Calculated properties

[r2SCAN] zinc-blende SiC (3C, F-43m) with 3.7% Bi substitution on the Si sublattice (1.8×10²¹ dopants/cm³), periodic array of neutral dopants, at the undoped r2SCAN lattice, no spin-orbit coupling (remark: not checked against measurements): Fermi level above the conduction band edge (undoped host with as many electrons in jellium) = 0.712 eV
[r2SCAN] Ta-substituted beta-Ga2O3 (C2/m, Ga-site fraction 1.67%, dopant concentration 6.3×10²⁰ cm⁻³), periodic array of neutral dopants, site beside 6 O, at the undoped r2SCAN lattice, no spin-orbit coupling (remark: not checked against measurements): Fermi level above the conduction band edge = 0.839 eV
[HSE06 on r²SCAN geometries] Te-doped 3C-SiC (F-43m, 7.6×10²⁰ cm⁻³, 1.56% of Si sites substituted), periodic array of neutral dopants, at the undoped r2SCAN lattice, no spin-orbit coupling (remark: not checked against measurements): Fermi level above the conduction band edge = 0.637 eV
[TASK on r²SCAN geometries] Si-site-doped SiGe (F-43m) with 7.3×10²⁰ P atoms per cm³ (3.12% of that sublattice), ordered alloy, periodic array of neutral dopants, at the undoped r2SCAN lattice, no spin-orbit coupling (remark: not checked against measurements): Fermi level above the conduction band edge (undoped host with as many electrons in jellium) = 0.239 eV
[LAK on r²SCAN geometries] ZnO:Sb (P6₃mc) with [Sb] = 8.8×10²⁰ cm⁻³ (2.08% of Zn sites), periodic array of neutral dopants, at the undoped r2SCAN lattice, site symmetry 3m, no spin-orbit coupling (remark: not checked against measurements; another form is close in energy, and other methods may prefer it): Fermi level above the conduction band edge (undoped host with as many electrons in rigid bands) = 1.024 eV, density of states at the Fermi level (undoped host with as many electrons in rigid bands) = 1.7e+21 per eV per cm³
[r2SCAN] Cl-doped SnO2 (P42/mnm, 3.12% of O sites substituted, 1.7×10²¹ cm⁻³), periodic array of neutral dopants, at the undoped r2SCAN lattice, site symmetry mm2, no spin-orbit coupling (remark: not checked against measurements; another form is close in energy, and other methods may prefer it): Fermi level above the conduction band edge (undoped host with as many electrons in rigid bands) = 1.580 eV, density of states at the Fermi level (undoped host with as many electrons in rigid bands) = 2.3e+21 per eV per cm³
[r2SCAN] GaN:S (P6₃mc) with [S] = 6.1×10²⁰ cm⁻³ (1.39% of N sites), periodic array of neutral dopants, at the undoped r2SCAN lattice, no spin-orbit coupling (remark: not checked against measurements): Fermi level above the conduction band edge (undoped host with as many electrons in jellium) = 0.970 eV
[LAK on r²SCAN geometries] InGaZnO4 (R3m) containing 1.4×10²¹ cm⁻³ of Nb_In defects (11.1% of In sites), crystal with Ga and Zn in separate layers, periodic array of neutral dopants, at the undoped r2SCAN lattice, site symmetry m, no spin-orbit coupling (remark: not checked against measurements; another form is close in energy, and other methods may prefer it): Fermi level above the conduction band edge (undoped host with as many electrons in jellium) = 1.312 eV
[HSE06 on r²SCAN geometries] hexagonal ZnO (P63mc) with Y substituting for 2.78% of the Zn atoms (1.2×10²¹ cm⁻³), periodic array of neutral dopants, at the undoped r2SCAN lattice, no spin-orbit coupling (remark: not checked against measurements): Fermi level above the conduction band edge (undoped host with as many electrons in jellium) = 1.214 eV
[r2SCAN] InGaZnO4 (R3m) containing 3.1×10²¹ cm⁻³ of Zr_In defects (25% of In sites), crystal with Ga and Zn in separate layers, periodic array of neutral dopants, at the undoped r2SCAN lattice, no spin-orbit coupling (remark: not checked against measurements; the Fermi level is uncertain): Fermi level above the conduction band edge = 1.778 eV
[TASK on r²SCAN geometries] Si-site-doped SiGe (F-43m) with 7.3×10²⁰ Bi atoms per cm³ (3.12% of that sublattice), ordered alloy, periodic array of neutral dopants, at the undoped r2SCAN lattice, no spin-orbit coupling (remark: not checked against measurements): Fermi level above the conduction band edge (undoped host with as many electrons in jellium) = 0.239 eV
[LAK on r²SCAN geometries] Si3Ge (P-4m2) doped with arsenic to 7.5×10²⁰ cm⁻³ (2.08% of the silicon sites), ordered alloy, periodic array of neutral dopants, site beside 2 Si and 2 Ge, at the undoped r2SCAN lattice, site symmetry mm2, no spin-orbit coupling (remark: not checked against measurements; another form is close in energy, and other methods may prefer it; the sampled k-points may miss some valleys): Fermi level above the conduction band edge = 0.328 eV